DFT results

## O_i at the asymmetric 22° GB (10 9̄ 1̄ 7)/(5 1̄1 6 7), hcp Ru, MLIP stability rank 129/136 (rank 1 most stable), solute coverage 0.84 atoms/nm²
PBEsol results
remark: not checked against measurements; the solute changed the boundary's structure
energy change on moving the solute from its most stable site in bulk Ru to this site (negative if bound): -0.34 eV